{"formula": "Ir₃Ni₂Co", "sg": "C2/m", "xc": "r2SCAN", "magnetisation μ_0M [T]": 0.73, "spin polarization P at the Fermi energy [%]": -12}
{"formula": "Ni2Rh2Zn", "sg": "C2/m", "xc": "r2SCAN", "magnetisation μ_0M [T]": 0.46, "spin polarization P at the Fermi energy [%]": -33}
{"formula": "MnEuTeO₆", "sg": "P312", "xc": "r2SCAN+U", "magnetisation μ_0M [T]": 0.99, "spin polarization P at the Fermi energy [%]": 100}
{"formula": "Y₃La₄", "sg": "I4/mmm", "xc": "r2SCAN", "magnetisation μ_0M [T]": 0.030, "spin polarization P at the Fermi energy [%]": 22}
{"formula": "Y3Co2Ni7", "sg": "R-3m", "xc": "r2SCAN", "magnetisation μ_0M [T]": 0.31, "spin polarization P at the Fermi energy [%]": -51}
{"formula": "C7H4CuN4O3", "sg": "P-1", "xc": "r2SCAN+rVV10", "magnetisation μ_0M [T]": 0.058}
{"formula": "Ag2PbPuBr8", "sg": "P-1", "xc": "r2SCAN+U", "magnetisation μ_0M [T]": 0.12}
{"formula": "Zn₂CeLaAs₂O₂", "sg": "P4mm", "xc": "r2SCAN", "magnetisation μ_0M [T]": 0.077, "spin polarization P at the Fermi energy [%]": 89}
{"formula": "PaNaKBr₆", "sg": "P-31c", "xc": "r2SCAN+rVV10", "magnetisation μ_0M [T]": 0.036}
{"formula": "NiCo₂Si₂", "sg": "Pmma", "xc": "r2SCAN", "magnetisation μ_0M [T]": 0.10, "spin polarization P at the Fermi energy [%]": 17}
{"formula": "Sc5ZrIn2", "sg": "Pbam", "xc": "r2SCAN", "magnetisation μ_0M [T]": 0.28, "spin polarization P at the Fermi energy [%]": 44}
{"formula": "PuKTeCl₂", "sg": "Cmcm", "xc": "r2SCAN+rVV10", "magnetisation μ_0M [T]": 0.36, "spin polarization P at the Fermi energy [%]": 100}